DFT results

Within PBEsol, Ba2Sr2Zn (space group P4/mmm) is found to have a basal-plane ρλ of 32.08 10⁻¹⁶ Ω m², a ρ0 × λ (∥ c) of 25.24 10⁻¹⁶ Ω m², a VRH Poisson's ratio of 0.270, a polycrystalline P-wave velocity of 2.702 km/s, a polycrystalline transverse sound velocity of 1.518 km/s and a Debye temperature derived from elastic moduli of 136.6 K.
Measurements on unstrained AlN (wurtzite, P63mc) find a band gap of 6.2 eV (300 K, direct). AlN (-1.5% biaxial strain in the (11-20) plane) was studied in PBEsol, where its computed Eg (direct) equals 4.202 eV.
ZrTa2NbB4 (space group Pmm2, No. 25) was studied in WC, where its electronic DOS in a window of about ±0.2 eV centered on the Fermi energy equals 0.244 states/eV per atom.
Al2In2N2PAs (space group Pmm2, No. 25) (+1% biaxial strain in the (100) plane) was studied in r2SCAN, where its electronic DOS in a window of about ±0.2 eV centered on the Fermi energy equals 0.128 states/eV per atom, its ΔE vs. the undeformed cell equals 1.952 meV atom⁻¹ and its mean in-plane normal stress in the tension-positive convention equals 1.776 GPa.
Ba2Zn4Al2SiGe (space group Amm2) (-2.25% uniaxial strain along [001], other dimensions held) was studied in PET-MAD-S 1.6 (machine-learned potential), where its lowest optical phonon frequency at Γ (imaginary shown as negative) equals 39.15 cm-1.
LuAlBr4Cl2 (space group C2, No. 5) was studied in PET-OMat-S+D3(BJ) (machine-learned potential), where its incompressibility equals 17 GPa.
Within PBEsol, TaMoCo4 (space group F-43m) is found to have an intraband plasma frequency ωp (isotropic average) of 3.232 eV, a direction-averaged ρλ of 9.134 10⁻¹⁶ Ω m², a VRH Poisson's ratio of 0.308, a polycrystalline P-wave velocity of 6.182 km/s, a polycrystalline transverse sound velocity of 3.258 km/s and a Debye temperature derived from elastic moduli of 475.0 K.
Within PBEsol, Ti2IrB2 (space group P4/mbm, No. 127) is found to have a lowest optical phonon frequency at Γ (imaginary shown as negative) of 131.6 cm-1.